DFT results

Task: estimate the DFT-r2SCAN result for the (100) surface of NaGaO2 (space group Pna21).
Answer: ionization energy 5.1 eV

Q: What does r2SCAN+rVV10 give for the (010) surface of Rb2ZnSe2 (space group Ibam)?
A: The ionization energy is 3.7 eV.

Task: estimate the DFT-r2SCAN result for the (011) surface of La2NiPtO6 (space group P21/c).
Answer: ionization energy 4.1 eV

Q: What does r2SCAN+rVV10 give for a SnP(0001) slab (space group P-3m1)?
A: The ionization energy is 5.1 eV.

Q: What does DFT-r2SCAN give for the (11-20) surface of PbBiAlTiO6 (space group R3m)?
A: The ionization energy is 4.9 eV.

Q: What does DFT-r2SCAN give for a cubic Lu2Ge2O7(211) slab?
A: The ionization energy is 6.2 eV.

Task: estimate the DFT-r2SCAN result for a Cu5Nb4O12(110) slab (space group C2/m).
Answer: ionization energy 4.0 eV

Task: estimate the DFT-PBEsol result for a MgSnGeO4(100) slab (space group Pnma).
Answer: ionization energy 5.7 eV

Task: estimate the r2SCAN+D4 result for the (0001) surface of 1T-TiS2 (space group P-3m1).
Answer: ionization energy 6.1 eV

Q: What does r2SCAN+rVV10 give for a ScSbO4(101) slab (space group P2/c)?
A: The ionization energy is 7.4 eV.

Task: estimate the DFT-r2SCAN result for a KCr3Ir2S8(20-1) slab (space group C2/m).
Answer: ionization energy 3.9 eV

Q: What does DFT-r2SCAN give for the (010) surface of Ta3O7I (space group Cmcm)?
A: The ionization energy is 5.8 eV.